Calculations on Pb₃Se₄ (C2/m) with r2SCAN+rVV10 yield a ρ_calc of 7.58 g/cc, a formation energy with respect to competing phases of 81 meV atom⁻¹, a cohesive energy of 3.37 eV/atom and an electronic DOS g(EF) of 0.02 per eV per atom. Calculations on CuHgO2 (C2/m) with HSE06 yield a maximum local magnetic moment of 0.72 Bohr magnetons, a magnetisation μ0M of 0.00 T and a lowest energy among non-FM spin configurations, referenced to FM of -19 meV per magnetic atom.